Computed values

SevenNet-l3i5 (machine-learned potential) gives Ag3Co2Ti3 (R-3m, #166) an elastic constant C44 of 34.98 GPa, a Poisson's ratio (Hill average) of 0.379, a longitudinal speed of sound in a polycrystal of 4.994 km/s, a transverse speed of sound in a polycrystal of 2.203 km/s and an elastic Debye temperature of 295.8 K. PET-OMAD-S (machine-learned potential) predicts that As2SiZr6 (P-62m, #189) (in the Zr6SiSb2 lattice) has an elastic constant C44 of 58.87 GPa, a Poisson's ratio (Hill average) of 0.257, a longitudinal speed of sound in a polycrystal of 4.887 km/s, a transverse speed of sound in a polycrystal of 2.794 km/s and an elastic Debye temperature of 334.7 K. BEEF-vdW predicts that As3Ga3InSb (P3m1, #156) has an elastic constant C44 of 24.42 GPa, a Poisson's ratio (Hill average) of 0.254, a Vickers hardness (empirical estimate) of 4.322 GPa, a longitudinal speed of sound in a polycrystal of 4.125 km/s, a transverse speed of sound in a polycrystal of 2.369 km/s and an elastic Debye temperature of 260.2 K. MACE-MPA-0 (machine-learned potential) predicts that CaH4Ti (R-3m, #166) has an elastic constant C44 of 47.72 GPa, a Poisson's ratio (Hill average) of 0.228, a longitudinal speed of sound in a polycrystal of 6.821 km/s, a transverse speed of sound in a polycrystal of 4.049 km/s and an elastic Debye temperature of 635.1 K. SevenNet-l3i5+D3(BJ) (machine-learned potential) gives Al2InO6Sc (P-3m1, #164) an elastic constant C44 of 121.7 GPa, a Poisson's ratio (Hill average) of 0.295, a longitudinal speed of sound in a polycrystal of 8.147 km/s, a transverse speed of sound in a polycrystal of 4.389 km/s and an elastic Debye temperature of 661.6 K. MACE-MPA-0 (machine-learned potential) predicts that ZrIrGa5 (P4/mmm) has an elastic constant C44 of 57.11 GPa, a Poisson's ratio (Hill average) of 0.322, a longitudinal speed of sound in a polycrystal of 4.581 km/s, a transverse speed of sound in a polycrystal of 2.350 km/s and an elastic Debye temperature of 302.9 K. GGA-PBEsol predicts that CaNa3Se4Y (P-43m, #215) has an elastic constant C44 of 9.07 GPa, a Poisson's ratio (Hill average) of 0.380, a longitudinal speed of sound in a polycrystal of 3.923 km/s, a transverse speed of sound in a polycrystal of 1.726 km/s and an elastic Debye temperature of 186.2 K. MEAM (force field) gives CoFe6Ni7 (P4/mmm, #123) an elastic constant C44 of 84.57 GPa, a Poisson's ratio (Hill average) of 0.320, a longitudinal speed of sound in a polycrystal of 5.814 km/s, a transverse speed of sound in a polycrystal of 2.989 km/s and an elastic Debye temperature of 442.3 K. GGA-PBEsol predicts that Au (I4/mmm) has an elastic constant C44 of 43.85 GPa. PET-OMat-S (machine-learned potential) predicts that NiPt5Si2Sn (I-4m2, #119) has an elastic constant C44 of 43.99 GPa, a Poisson's ratio (Hill average) of 0.352, a longitudinal speed of sound in a polycrystal of 4.189 km/s, a transverse speed of sound in a polycrystal of 2.001 km/s and an elastic Debye temperature of 262.2 K. PET-OMat-S (machine-learned potential) gives CrNi6Y (P4/mmm, #123) an elastic constant C44 of 75.70 GPa, a Poisson's ratio (Hill average) of 0.300, a longitudinal speed of sound in a polycrystal of 5.362 km/s, a transverse speed of sound in a polycrystal of 2.866 km/s and an elastic Debye temperature of 409.4 K. PET-MAD-S 1.6 (machine-learned potential) predicts that Rh4SbZn3 (I4/mmm, #139) has an elastic constant C44 of 83.69 GPa, a Poisson's ratio (Hill average) of 0.307, a longitudinal speed of sound in a polycrystal of 5.011 km/s, a transverse speed of sound in a polycrystal of 2.643 km/s and an elastic Debye temperature of 364.0 K.